Computed values

* monoclinic NpO8S2 in C2/m, no. 12: r²SCAN+U E_VBM − E_VBM(opposite spin) 0.23 eV, opposite-spin conduction band edge above the CBM 1.09 eV
* trigonal INiO6Ra in P312, no. 149: r2SCAN E_VBM − E_VBM(opposite spin) 0.58 eV, opposite-spin conduction band edge above the CBM 1.01 eV
* tetragonal Br5Cs2INb in I4mm, no. 107: r²SCAN+rVV10 E_VBM − E_VBM(opposite spin) 1.35 eV, opposite-spin conduction band edge above the CBM 0.45 eV
* SrCuPuS3 in Cmcm: r2SCAN E_VBM − E_VBM(opposite spin) 1.11 eV, opposite-spin conduction band edge above the CBM 0.62 eV
* monoclinic Cl6K2MnRb in P21/c, no. 14: r²SCAN+U+rVV10 E_VBM − E_VBM(opposite spin) 0.52 eV, opposite-spin conduction band edge above the CBM 2.65 eV
* triclinic Cr3Li4O12V3 in P-1, no. 2: r²SCAN+U E_VBM − E_VBM(opposite spin) 0.48 eV, opposite-spin conduction band edge above the CBM 0.70 eV
* Na3AlCr2S6 in C2/m: r2SCAN E_VBM − E_VBM(opposite spin) 0.08 eV, opposite-spin conduction band edge above the CBM 0.23 eV
* rhombohedral Cs3NaNp3S8 in R-3m, no. 166: r²SCAN+rVV10 E_VBM − E_VBM(opposite spin) 0.04 eV, opposite-spin conduction band edge above the CBM 0.12 eV
* monoclinic GeKTe3V in P21/m, no. 11: r²SCAN+rVV10 E_VBM − E_VBM(opposite spin) 0.02 eV, opposite-spin conduction band edge above the CBM 0.85 eV
* Tl2Ni3F8 in C2/m: r²SCAN+U E_VBM − E_VBM(opposite spin) 0.09 eV, opposite-spin conduction band edge above the CBM 0.27 eV
* triclinic CrF11Hf2Na in P-1, no. 2: r²SCAN+U E_VBM − E_VBM(opposite spin) 4.82 eV, opposite-spin conduction band edge above the CBM 0.72 eV
* triclinic I3KTi in P1, no. 1: r²SCAN+U+rVV10 E_VBM − E_VBM(opposite spin) 0.06 eV, opposite-spin conduction band edge above the CBM 0.00 eV
* orthorhombic CrCm2SbO7 in Imma, no. 74: r²SCAN+U E_VBM − E_VBM(opposite spin) 0.59 eV, opposite-spin conduction band edge above the CBM 0.07 eV
* orthorhombic CdCr2S3Se in Imm2, no. 44: r2SCAN E_VBM − E_VBM(opposite spin) 0.06 eV, opposite-spin conduction band edge above the CBM 0.06 eV
* orthorhombic AmBr2 (americium(II) bromide) in Pnma, no. 62: r²SCAN+rVV10 E_VBM − E_VBM(opposite spin) 3.60 eV, opposite-spin conduction band edge above the CBM 0.51 eV
* monoclinic Na2SnTe4U in P2/m, no. 10: r²SCAN+rVV10 E_VBM − E_VBM(opposite spin) 0.07 eV, opposite-spin conduction band edge above the CBM 1.04 eV
* type III GdKO12P4: r2SCAN E_VBM − E_VBM(opposite spin) 0.01 eV, opposite-spin conduction band edge above the CBM 1.16 eV
* CuPuSnS3 in P21/m: r2SCAN E_VBM − E_VBM(opposite spin) 0.61 eV, opposite-spin conduction band edge above the CBM 0.75 eV
* Rb2MnFeCl6 in Immm: r²SCAN+U+rVV10 E_VBM − E_VBM(opposite spin) 0.97 eV, opposite-spin conduction band edge above the CBM 1.07 eV
* monoclinic Ca11Mn2N10 in Cm, no. 8: r2SCAN E_VBM − E_VBM(opposite spin) 0.30 eV, opposite-spin conduction band edge above the CBM 0.59 eV
* orthorhombic O4TiV in Pmn21, no. 31: r²SCAN+U E_VBM − E_VBM(opposite spin) 1.54 eV, opposite-spin conduction band edge above the CBM 0.41 eV
* monoclinic C6H8CuN6O8 in P21/c, no. 14: r²SCAN+rVV10 E_VBM − E_VBM(opposite spin) 0.03 eV, opposite-spin conduction band edge above the CBM 0.65 eV
* triclinic Ca2Fe4O12SbY in P-1, no. 2: r²SCAN+U E_VBM − E_VBM(opposite spin) 0.06 eV, opposite-spin conduction band edge above the CBM 0.59 eV
* monoclinic C13H13CuN3O3 in P21, no. 4: r²SCAN+rVV10 E_VBM − E_VBM(opposite spin) 0.04 eV, opposite-spin conduction band edge above the CBM 1.27 eV